Calculated properties

formula	case	functional	remark	surface energy γ [J/m²]
(110) surface of α-PbO2-type (Pbcn) GeO2	Δμ_H2O = -1.5 eV (vs. the gas-phase H2O molecule, 0 K), most stable termination identified	r2SCAN+rVV10	this method missed its lab check	1.15